DFT results

Task: estimate the transition-state theory on ωB97M-V//r²SCAN+rVV10 result for the reaction O-H* + Ru(tmm)(CO)3 → O-Ru(CO)3(tmm·H)* (Ru(tmm)(CO)3 = tricarbonyl(trimethylenemethane)ruthenium) on methylated a-SiO₂ representing SiOCH, with surface densities of 2.8 nm⁻² for Si-CH₃ and 1.4 nm⁻² for OH (lateral cell area 1.45 nm², under 10 Pa of gas) (remark: r2SCAN+rVV10 missed its lab check on sticking probabilities; one patch of a glass that a learned potential made; the saddle may be that of another motion; the slab may have a lower form).
Answer: Arrhenius activation energy referenced to the adsorbed state at 250 °C 1.25 eV, lg(k/s⁻¹) for the reaction starting from the adsorbed state, 250 °C 1.0, log10(k_−1/s⁻¹) for the reverse step at 250 °C -1.0 and log10 of the forward rate per site in s⁻¹ at 250 °C, ignoring the reverse reaction -7.3